Task: estimate the HISS result for interstitial H near the interface of amorphous HfO2 on amorphous SiO2 (1.8 Å into the amorphous HfO2 from interface 1, bonded to 1 O at charge +1, bonded to 2 Hf at charge -1) (remark: one site in one model; shallow levels aren't counted; its depth differs with its charge).
Answer: stable charge state q at E_F = E_V (amorphous HfO2) 1 e and most stable charge state when E_F lies at the CBM of a-HfO2 -1 e